Sn₂ZrSr₃O₉ (space group Cmmm)
functional: r²SCAN
ΔE_f: -2.9 eV per atom